At the HISS level, a Ge dangling bond (backed by two Ge and one O) with B in place of the Ge near the interface of Al2O3 on Ge(001) (0.8 Å into the Ge from interface 1, the upper (001) face of Ge against Al2O3) (remark: one site in one model; the defect moves or rebonds away from this site; not checked against measurements) shows a passivation reaction energy (negative if exothermic) exchanging atoms with α-rhombohedral B and Ge (Fermi level at mid-gap of Ge) of -0.56 eV.